First-principles data

At the r2SCAN level, an In atom (bonded to 6 O; 3.98 Å from the defect) at an O vacancy holding two H (charge 0; as two H on metals; the missing O was bonded to 1 In and 2 Ga; nearest metals Ga at 1.9 Å, Ga at 2.0 Å, In at 2.2 Å, In at 3.5 Å and Ga at 3.7 Å) in amorphous In-Ga-O with In:Ga = 1:1 (remark: not checked against measurements; a learned potential made the glass; with the core hole its sign may differ) shows an initial-state In 1s binding-energy shift (relative to its element's mean in the defect-free film) of -0.29 eV and an initial-state In 1s binding-energy shift (relative to the same atom without the defect) of 0.02 eV. According to r2SCAN, an In atom (with a share of the trapped electrons; neighbours O at 2.07, 2.18, 2.21 and 2.30 Å; nearest metal In at 2.97 Å; 4.66 Å from the defect) at interstitial H (charge -1; as a hydroxyl; nearest metals In at 2.4 Å, In at 2.5 Å, In at 2.6 Å, In at 2.8 Å and In at 3.1 Å) in amorphous In2O3 (remark: not checked against measurements; a learned potential made the glass; the structure isn't a minimum in HSE06; metals trap two of the electrons, and in HSE06 such forms are almost never as stable as charge +1; includes a lasting rearrangement of the glass; without the cell's charged background, about 0.2 eV higher per unit of positive charge; with the core hole its sign may differ) has an initial-state In 1s binding-energy shift (relative to its element's mean in the defect-free film) of 0.46 eV and an initial-state In 1s binding-energy shift (relative to the same atom without the defect) of 0.37 eV.